Simulation summary

monoclinic hafnium oxide (P2₁/c), Nb-for-Hf substitution next to an Y-for-Hf substitution, charge 0, atom: O with 1 Nb at 1.89 Å, 1 Hf at 2.17 Å and 1 Y at 2.24 Å, 1.9 Å from the defect | r2SCAN | ground-state Bader charge of O: -1.21 e | Δq_Bader(O) relative to the pristine bulk: 0.08 e
clean (010) surface of β-Ga₂O₃, O atom (bonded to C, and to Ga of the surface; O-C 1.25 Å, O-surface Ga 1.98 Å) of intact adsorbed Mo(CO)6, adsorbate coverage of 0.73 per nm² | r2SCAN on r2SCAN+rVV10 geometries (remark: the surface is metastable, as it has a lower form) | ground-state Bader charge of O: -1.24 e | Bader charge of O with the core hole (hole charge included): -0.75 e | gain in QTAIM electron population of the adsorbate due to the core hole (exaggerates the charge transfer): 0.29
zircon-type hafnium silicate, Si-on-Hf antisite next to a Si-on-Hf antisite, charge state 0 | r2SCAN | mean net Bader charge of 2 oxygen atoms located 3.7 Å from the center of the defect (algebraically lower of 2 site types there): -1.57 e | average Bader charge of 2 O atoms 3.7 Å from the defect center (higher-valued of 2 types at that distance): -1.48 e
α-cristobalite SiO₂(101) with 4.9 Q³ silanols/nm², O atom (in C8H24N4O3Ta; bonded to C, O and Ta) of the adsorbed product of the step O-Ta(NMe2)4* + O3 → O-Ta(NMe2)3(NMeCH2-OOOH)* (earlier: Ta(NMe2)5 binds at O-H and loses NMe2 as HNMe2), adsorbate coverage of 0.61 per nm² | r2SCAN on r2SCAN+rVV10 geometries (remark: the product may have lower forms) | ground-state Bader charge of O: -0.62 e
(0001)-oriented hexagonal La₂O₃ with a hydroxylated surface carrying 10.0 OH sites per nm², O atom (in C6H17N2OZr; bonded to H and Zr, and to La of the surface; accepting an H bond from O) of the adsorbed product of the step O-Zr(NEtMe)3* + H2O → O-Zr(NEtMe)2(OH)* + HNEtMe (earlier: Zr(NEtMe)4 binds at O-H and loses NEtMe as HNEtMe), adsorbate coverage of 0.83 per nm² | r2SCAN on r2SCAN+rVV10 geometries (remark: one of several forms of this termination; the surface is metastable, as it has a lower form; the product may have lower forms; a little less sure, as it converged slowly) | Bader charge of O with the core hole (hole charge included): -0.82 e | gain in QTAIM electron population of the adsorbate due to the core hole (exaggerates the charge transfer): 0.17
clean silicon (111) surface with its 2×2 adatom–rest-atom reconstruction, O atom (in CO; bonded to C) of reacted CO (inserted into a surface Si-Si bond), adsorbate coverage of 0.65 per nm² | r2SCAN on r2SCAN+rVV10 geometries (remark: the real surface's full reconstruction is left out; other products may be lower; less sure, as electrons probably drifted into a level that the hole pulls down) | Bader charge of O with the core hole (hole charge included): -0.70 e | gain in QTAIM electron population of the adsorbate due to the core hole (exaggerates the charge transfer): 0.85
hydroxylated wurtzite-phase ZnO(101̄0) carrying 3.0 terminal and 3.0 bridging OH with 3.0 co-adsorbed H₂O per nm², surface O atom (bonded to Mo of the adsorbate; accepting an H bond from O; 2.0 Å above the adsorbate-free surface's top heavy atom) beside reacted MoF6 (turned into F6MoO (with O from the slab, on Zn)), adsorbate coverage of 0.75 per nm² | r2SCAN on r2SCAN+rVV10 geometries (remark: other products may be lower) | ground-state Bader charge of O: -0.78 e
m-zirconia, Sc-for-Zr substitution next to an interstitial H atom, charge state 0 | r2SCAN | Bader charge on a single O atom at 5.3 Å from the defect centre: -1.35 e
ordered Hf₀.₅Zr₀.₅O₂ (Pc), La-for-Zr substitution next to an Y-for-Zr substitution, polar orthorhombic, layer-by-layer Hf/Zr ordering on (001), defect charge 0 | r2SCAN | average Bader charge of 2 O atoms 3.2 Å from the defect center: -1.35 e | Bader charge on a single O atom at 3.6 Å from the defect centre: -1.34 e | Bader charge on a single O atom at 3.9 Å from the defect centre: -1.36 e | average Bader charge of 2 O atoms 4.0 Å from the defect center: -1.34 e | average Bader charge of 2 O atoms 4.2 Å from the defect center: -1.32 e | Bader charge on a single Hf atom at 4.7 Å from the defect centre: 2.65 e
antiferrodistortive strontium titanate, F-for-O substitution next to a Ti vacancy defect, charge -3, on the O site with 2 Ti at 1.96 Å and 4 Sr at 2.67 to 2.85 Å, atom: O with 1 Ti at 1.78 Å and 4 Sr at 2.51 to 2.78 Å, 2.1 Å from the defect | r2SCAN | ground-state Bader charge of O: -1.22 e | Δq_Bader(O) relative to the pristine bulk: 0.09 e
Ge(100)-(2×1), with one OH and one H on each dimer, and every OH on the same side of the row, O atom (in C4H10AlO; bonded to C and Al) of the adsorbed product of the step O-H* + AlMe2(OiPr) → O-AlMe(OiPr)* + CH4, coverage 0.78 per nm² | r2SCAN on r2SCAN+rVV10 geometries (remark: the product may have lower forms) | ground-state Bader charge of O: -1.41 e | Bader charge of O with the core hole (hole charge included): -0.80 e | gain in QTAIM electron population of the adsorbate due to the core hole (exaggerates the charge transfer): 0.12